Calculated properties

cubic sodium lead copper bromide (Na₂PbCuBr₆) (Fm3̄m) by r²SCAN => formation energy -1.09 eV per atom
monoclinic tantalum niobium carbide (TaNb₂C₃) (C2/m), ordered C2/m structure with 44% unlike-atom pairs by GGA-PBEsol => formation energy -0.55 eV per atom
WMoO6 (Imma), +1% biaxial strain in the (100) plane, other dimensions held by PBE0@PBE => computed smallest direct gap 2.376 eV
monoclinic NaRbH₂O₂ (Pm), uniaxial strain ∥ [001]: -1% by GGA-PBE => volume 17.2 Å³ per atom